Calculated properties

[harmonic transition-state theory on RPBE//rev-vdW-DF2] the reaction Ir(hfac)(CO)2* → Ir(CO)2* + hfac* on Ir(211) precovered with 7.7 NH per nm², 1.82 nm² cell, hfac: hexafluoroacetylacetonate (remark: the barrier may be far too high, as the path may not begin at the reactant's lowest pose; DFT didn't follow the whole path; may be too fast, as any rise to the separated fragments isn't counted): decadic logarithm of the reactive sticking coefficient at 300 °C in the absence of blocking by the layer = -12.8
[harmonic transition-state theory on RPBE//rev-vdW-DF2] HCOOH* → HCOO* + H* on Ru(10-15) precovered with 8.9 CO/nm², supercell area of 1.35 nm² (remark: the search may have missed a lower arrangement of the layer; any barrier to entering the layer is left out): decadic logarithm of the reactive sticking coefficient at 300 °C in the absence of blocking by the layer = -13.3
[harmonic transition-state theory on rev-vdW-DF2] reaction Mo(CH2CHCH2)Cp(CO)2* → Mo(cyclo[CCHCHCHCH])(CH2CHCH2)(CO)2* + H* on Mo(321) precovered with 1.8 CH2CHCH2 per nm², supercell area of 1.67 nm² (remark: this method missed its lab check on clean surfaces' barriers; the layer rearranges into a higher form than its reference, and a lower one may exist; the search may have missed a lower arrangement of the layer; may be too fast, as any rise to the separated fragments isn't counted): decadic logarithm of the reactive sticking coefficient at 300 °C in the absence of blocking by the layer = 0.0
[harmonic transition-state theory on RPBE//rev-vdW-DF2] the reaction SiH4* → SiH3* + H* on Rh(111) precovered with 2.5 Me-amd per nm², 1.57 nm² cell, Me-amd: N,N'-dimethylacetamidinate (remark: the path may rise further; only an estimate, as no saddle converged): decadic logarithm of the reactive sticking coefficient at 300 °C in the absence of blocking by the layer = -7.9